DFT results

Hf on Ga's site in zinc-blende GaSb [F-43m] (charge +1) was studied in r²SCAN, where its distance from Hf to Sb (the 4 nearest Sb) equals 2.78 Å and its stretching force constant between Hf and Sb (the 4 nearest Sb) equals 7.2 eV/Å².